DFT results

Crystal & Case & Theory & Result \\
\hline
product complex in the VCl3 + SiH3Cl abstraction channel of the gas-phase VCl4 + SiH3 reaction & total spin 1 & ωB97X-D3(BJ) & V-Cl distance (bond that the reaction breaks) 2.42 Å; V-Cl Mayer bond order (bond that the reaction breaks) 0.46; Si-Cl distance (bond that the reaction forms) 2.12 Å; Si-Cl Mayer bond order (bond that the reaction forms) 0.89 \\
gaseous VCl2 & name: vanadium dichloride & ωB97X-D3(BJ) & V-Cl distance (center to ligand) 2.205 Å; Cl-V-Cl angle 180 degrees \\
VOCl2 + HCl abstraction channel of the gas-phase H + VOCl3 reaction & - & ωB97X-D3(BJ) & V-Cl distance (reacting bond in the first reactant) 2.12 Å; V-Cl Mayer bond order (reacting bond in the first reactant) 1.12; Hirshfeld charge on the V in the first reactant 0.45 e \\